## GaInN2 in No. 156
DFT-PBEsol results
B0: 154 GPa

## FeB-type titanium monosilicide
PET-OMAD-S (machine-learned potential) results
B0: 145 GPa